Computed values

PtRu2 (I4/mmm, tetragonal)
functional: RPA@r2SCAN
formation energy from the elements: -0.02 eV atom⁻¹

B6ScV2 (P6/mmm, hexagonal)
functional: LAK
formation energy from the elements: -0.79 eV atom⁻¹

Cd4Hg3S6Se (R3m, rhombohedral)
functional: HSE06
formation energy from the elements: -0.56 eV atom⁻¹

Ge2PbSi2Sn3 (C2, monoclinic)
functional: PET-OMAD-S (machine-learned potential)
formation energy from the elements: 0.13 eV atom⁻¹

AlInLi2SSe3 (Cm, monoclinic)
functional: HSE06
formation energy from the elements: -1.15 eV atom⁻¹

As2Li2PbSr (P-3m1, trigonal)
functional: r²SCAN
formation energy from the elements: -0.82 eV atom⁻¹

Zr3NiPdCuAl3 (P-6)
functional: vdW-DF2
formation energy from the elements: -0.60 eV atom⁻¹

HfIrGa5 (P4/mmm)
functional: HSE06
formation energy from the elements: -0.49 eV atom⁻¹